Simulation summary

AgAlSe₂(11-20) surface (No. 156), 7.4 Å thick layer
functional: DFT-HSE06
average nearest-neighbor distance ⟨dNN⟩: 2.455 Å
film thickness (nucleus to nucleus): 7.621 Å
shortest interatomic distance: 2.426 Å

AuCu₅Sn₆(11-20) surface (No. 162), 3.6 Å thick layer
functional: DFT-r2SCAN
average nearest-neighbor distance ⟨dNN⟩: 2.566 Å
film thickness (nucleus to nucleus): 1.836 Å
shortest interatomic distance: 2.561 Å

Zr₂Ti₃C₅(001) surface (No. 71), 7.9 Å thick layer
functional: DFT-r2SCAN
average nearest-neighbor distance ⟨dNN⟩: 2.177 Å
film thickness (nucleus to nucleus): 6.065 Å
shortest interatomic distance: 2.161 Å

ZrCuSi(001) surface (No. 62), 14.4 Å thick layer
functional: DFT-r2SCAN
average nearest-neighbor distance ⟨dNN⟩: 2.511 Å
film thickness (nucleus to nucleus): 13.52 Å
shortest interatomic distance: 2.374 Å

Co₂PtSi₂, (100)-oriented slab, roughly 13 angstroms thick, using the ordered phase's crystallographic axes, outermost cobalt atoms replaced by ruthenium
functional: DFT-PBEsol
average nearest-neighbor distance ⟨dNN⟩: 2.360 Å
z_max − z_min of the atomic positions: 11.90 Å
distance from a substituent to the closest unsubstituted atom of the slab: 2.353 Å

Co₄Ni₃(110) surface (No. 71), 8.0 Å thick layer
functional: DFT-PBEsol
average nearest-neighbor distance ⟨dNN⟩: 2.387 Å
film thickness (nucleus to nucleus): 5.953 Å
shortest interatomic distance: 2.360 Å

Fr2NbSeBr5 (I4mm), (100) surface, 3.8 Å film
functional: DFT-HSE06
average nearest-neighbor distance ⟨dNN⟩: 2.786 Å
film thickness (nucleus to nucleus): 3.644 Å
shortest interatomic distance: 2.304 Å

Ta2Co (I4/mcm), (100) surface, 12.1 Å film
functional: DFT-r2SCAN
average nearest-neighbor distance ⟨dNN⟩: 2.522 Å
film thickness (nucleus to nucleus): 10.63 Å
shortest interatomic distance: 2.427 Å

Mg2Zn3Ga4 (Fmmm), (110) surface, 4.4 Å film
functional: DFT-r2SCAN
average nearest-neighbor distance ⟨dNN⟩: 2.677 Å
shortest interatomic distance: 2.467 Å

InSb3Se6 (P21/m), (010) surface, 6.1 Å film
functional: DFT-PBEsol
average nearest-neighbor distance ⟨dNN⟩: 2.569 Å
film thickness (nucleus to nucleus): 4.263 Å
shortest interatomic distance: 2.459 Å

Co₄PtNi₃(11-20) surface (No. 160), 5.1 Å thick layer
functional: DFT-PBEsol
average nearest-neighbor distance ⟨dNN⟩: 2.358 Å
film thickness (nucleus to nucleus): 4.161 Å
shortest interatomic distance: 2.317 Å

Pd₅Ag₃(110) surface (No. 69), 4.5 Å thick layer
functional: DFT-r2SCAN
average nearest-neighbor distance ⟨dNN⟩: 2.734 Å
film thickness (nucleus to nucleus): 2.611 Å
shortest interatomic distance: 2.693 Å

WMoS₄ (No. 8), 2D sheet, 2 monolayers
functional: r2SCAN+D3(BJ)
average nearest-neighbor distance ⟨dNN⟩: 2.401 Å
z_max − z_min of the atomic positions: 9.308 Å
mean layer spacing: 6.191 Å

Rb₂MoO₂S₂(001) surface (No. 15), 8.4 Å thick layer
functional: DFT-HSE06
average nearest-neighbor distance ⟨dNN⟩: 2.208 Å
film thickness (nucleus to nucleus): 7.596 Å
shortest interatomic distance: 1.726 Å

SrGaAlSe₄(100) surface (No. 125), 7.7 Å thick layer
functional: DFT-HSE06
average nearest-neighbor distance ⟨dNN⟩: 2.508 Å
film thickness (nucleus to nucleus): 6.647 Å
shortest interatomic distance: 2.381 Å

Ag₄Cu(100) surface (No. 63), 7.9 Å thick layer
functional: DFT-r2SCAN
average nearest-neighbor distance ⟨dNN⟩: 2.704 Å
film thickness (nucleus to nucleus): 6.334 Å
shortest interatomic distance: 2.486 Å

Zr2CuZn6, (0001) film, about 11 Å thick (on the ordered crystal's own axes), with Mg for the outermost Zn
functional: DFT-PBEsol
average nearest-neighbor distance ⟨dNN⟩: 2.605 Å
z_max − z_min of the atomic positions: 9.919 Å
distance from a substituent to the closest unsubstituted atom of the slab: 2.628 Å

La₂AsSb(11-20) surface (No. 194), 4.4 Å thick layer
functional: DFT-r2SCAN
average nearest-neighbor distance ⟨dNN⟩: 2.944 Å
film thickness (nucleus to nucleus): 2.360 Å
shortest interatomic distance: 2.869 Å

Mg₂HfZn₃, (101)-oriented slab, t_film ≈ 12 Å, surface ∥ parent {310}_cubic, outermost Mg → Ca
functional: DFT-PBEsol
average nearest-neighbor distance ⟨dNN⟩: 2.817 Å
z_max − z_min of the atomic positions: 11.70 Å
distance from a substituent to the closest unsubstituted atom of the slab: 3.038 Å

Sc₂Pd₂Ga(001) surface (No. 71), 11.5 Å thick layer
functional: DFT-r2SCAN
average nearest-neighbor distance ⟨dNN⟩: 2.650 Å
film thickness (nucleus to nucleus): 10.37 Å
shortest interatomic distance: 2.571 Å

USbTe(100) surface (No. 129), 8.5 Å thick layer
functional: DFT-PBEsol
average nearest-neighbor distance ⟨dNN⟩: 3.033 Å
film thickness (nucleus to nucleus): 6.709 Å
shortest interatomic distance: 2.995 Å

VCo₃Ni₄(100) surface (No. 139), 8.6 Å thick layer
functional: DFT-r2SCAN
remark: doubtful
average nearest-neighbor distance ⟨dNN⟩: 2.416 Å
film thickness (nucleus to nucleus): 7.099 Å
shortest interatomic distance: 2.377 Å

IrCuZnGa, (100)-oriented slab, ~10 Å thick, outermost Cu replaced by Ag
functional: DFT-PBEsol
average nearest-neighbor distance ⟨dNN⟩: 2.579 Å
z_max − z_min of the atomic positions: 8.036 Å
distance from a substituent to the closest unsubstituted atom of the slab: 2.683 Å

Tl₄InI₅, (010)-oriented slab, ~10 Å thick, outermost In replaced by Ag
functional: DFT-PBEsol
average nearest-neighbor distance ⟨dNN⟩: 3.284 Å
z_max − z_min of the atomic positions: 6.788 Å
distance from a substituent to the closest unsubstituted atom of the slab: 2.898 Å